First-principles data

scalar-relativistic r2SCAN run on isolated neutral Ne–Sb atom pair, head-on impact, CM-frame energies, lowest electronic state obtained (remark: not checked against measurements) finished: classical turning point at 1 eV = 2.303 angstrom, classical turning point at 3 eV = 1.917 angstrom, classical turning point at 10 eV = 1.509 angstrom, classical turning point at 30 eV = 1.239 angstrom, classical turning point at 100 eV = 0.977 angstrom, classical turning point at 300 eV = 0.732 angstrom